Simulation summary

compound & method & remark & sample-to-sample σ of the long-range E_m referenced to the deepest site, q = +1 [eV] \\
\hline
H_i in a-In-Ga-Zn-O (In:Ga:Zn = 3:1:1) & HSE06 & a learned potential made the glass; the activation energy is too high, to judge by measurements & 0.12 \\